Relaxed structures from a DFT study of the aqueous cleavage of the Y-O bond of YCl2(H2O)-OY(OH)2(H2O) (a cluster model of Y2O3) by OH⁻; 3 further explicit waters, hydrolysis

They can include metastable forms and fragments. Learned potentials proposed many of the starting structures.

The products' complex (2 Cl, 13 H, 9 O and 2 Y atoms, charge -1, singlet), relaxed in B3LYP-D4 in a continuum of water:
26
pbc="F F F"
O 3.127 -0.142 -2.337
Y 2.29 -0.963 -0.562
O -1.704 -0.948 -0.619
O 3.807 -2.422 -0.034
O 2.014 1.192 0.355
Y -1.959 0.901 0.808
O -0.722 -0.122 2.303
Cl -4.329 -0.307 1.269
Cl -2.403 2.945 2.472
O -0.334 1.874 -0.306
O 1.315 -1.479 1.564
O -3.341 2.003 -0.887
O 0.497 -1.889 -1.457
H 3.497 0.312 -3.099
H -2.318 -1.689 -0.522
H 4.546 -2.631 -0.621
H -0.809 -1.338 -0.975
H 0.492 -0.95 1.886
H -0.632 0.18 3.217
H -0.369 2.185 -1.22
H 0.461 -1.991 -2.418
H 1.14 -2.41 1.765
H -4.306 2.032 -0.789
H -3.082 2.883 -1.205
H 1.062 1.521 0.091
H 2.06 1.253 1.321

The reactants' complex (2 Cl, 13 H, 9 O and 2 Y atoms, charge -1, singlet), relaxed in B3LYP-D4 in a continuum of water:
26
pbc="F F F"
O 1.47 -2.908 2.347
Y 0.725 -1.374 1.017
O -0.528 -2.636 -0.312
O 2.029 -0.433 -0.509
O -0.908 0.164 1.075
Y -1.815 1.155 -0.788
O -2.615 1.808 -2.643
Cl -0.583 3.45 -0.068
Cl -4.067 1.601 0.585
O 1.641 0.221 2.658
O 2.225 2.001 0.699
O 0.198 0.66 -1.98
O -2.331 -1.1 -1.235
H 1.659 -2.876 3.294
H -0.841 -3.519 -0.074
H 2.448 -0.053 3.119
H 2.227 1.172 0.149
H -2.985 2.051 -3.496
H 1.394 2.459 0.457
H 1.898 1.001 2.098
H -0.935 0.716 1.87
H 2.805 -0.807 -0.947
H 0.064 0.147 -2.791
H 0.963 0.212 -1.482
H -1.627 -1.78 -0.885
H -2.511 -1.332 -2.158

The reactants' complex (2 Cl, 13 H, 9 O and 2 Y atoms, charge -1, singlet), relaxed in B3LYP-D4 in a continuum of water:
26
pbc="F F F"
O 1.292 -2.723 2.722
Y 0.712 -1.533 1.022
O -0.929 -2.778 0.164
O 1.723 -1.308 -0.932
O -0.749 0.169 1.217
Y -1.706 1.149 -0.573
O -0.518 2.959 -0.264
Cl -2.857 1.676 -2.938
Cl -3.821 1.933 0.843
O 2.3 0.19 1.68
O 2.006 2.372 0.164
O 0.058 0.355 -1.987
O -2.54 -1.076 -0.847
H 2.059 -3.265 2.945
H -1.389 -3.449 0.687
H 2.19 1.027 1.14
H 2.38 2.156 -0.703
H -0.64 3.824 -0.677
H 1.04 2.615 -0.02
H 2.284 0.469 2.608
H -0.524 0.806 1.912
H 1.838 -2.076 -1.508
H -0.234 0.006 -2.842
H 0.741 -0.319 -1.622
H -2.792 -1.369 -1.735
H -1.924 -1.811 -0.455
